First-principles data

[r2SCAN] Ta3NbCo8 (P-4m2), neutral Nb-on-Ta antisite (next to 12 Co and 4 Ta), 24-atom cell: average outward relaxation of the first-neighbor shell around the defect = 0.002 Å, largest host-atom relaxation distance = 0.013 Å
[r2SCAN] Ba3Rh7B2 (C2/m), neutral Ba vacancy (20-fold site), 36-atom cell: average outward relaxation of the first-neighbor shell around the defect = -0.086 Å, largest host-atom relaxation distance = 0.669 Å
[r2SCAN] Pd2AgCu5 (I4/mmm), neutral Pd vacancy, 32-atom cell: average outward relaxation of the first-neighbor shell around the defect = -0.044 Å, largest host-atom relaxation distance = 0.102 Å
[r2SCAN] C15 ScAl2 (Fd-3m), neutral vacancy on the scandium sublattice (VSc), 24-atom cell: average outward relaxation of the first-neighbor shell around the defect = 0.015 Å, largest host-atom relaxation distance = 0.118 Å
[r2SCAN] BaIrRhSi2 (I-4m2), neutral Rh vacancy, 25-atom cell: average outward relaxation of the first-neighbor shell around the defect = -0.236 Å, largest host-atom relaxation distance = 0.264 Å
[r2SCAN] Pb4SSe2Te (P2/m), neutral Pb-on-Te antisite, 32-atom cell: average outward relaxation of the first-neighbor shell around the defect = -0.020 Å, largest host-atom relaxation distance = 0.059 Å
[r2SCAN] Ru2IrSi3 (P4/mmm), neutral Ir vacancy, 24-atom cell: average outward relaxation of the first-neighbor shell around the defect = -0.095 Å, largest host-atom relaxation distance = 0.098 Å
[r2SCAN] TiPdNiAl (F-43m), neutral vacancy on the titanium sublattice (VTi), 32-atom cell: average outward relaxation of the first-neighbor shell around the defect = -0.302 Å, largest host-atom relaxation distance = 0.799 Å
[r2SCAN] Ca2Rh3CuSb4 (P-4m2), neutral vacancy on the antimony sublattice (VSb) (site 1 of 3), 30-atom cell: average outward relaxation of the first-neighbor shell around the defect = 0.000 Å, largest host-atom relaxation distance = 0.172 Å
[r2SCAN] CaCu2Zn9 (P6/mmm), neutral vacancy on the zinc sublattice (VZn) (8-fold site), 36-atom cell: average outward relaxation of the first-neighbor shell around the defect = -0.066 Å, largest host-atom relaxation distance = 0.289 Å
[r2SCAN] Zr2S3 (P-31c), neutral vacancy on the sulfur sublattice (VS), 40-atom cell: average outward relaxation of the first-neighbor shell around the defect = -0.022 Å, largest host-atom relaxation distance = 0.191 Å
[r2SCAN] ScPtZn (P31m), neutral Sc-on-Zn antisite, 27-atom cell: average outward relaxation of the first-neighbor shell around the defect = 0.012 Å, largest host-atom relaxation distance = 0.195 Å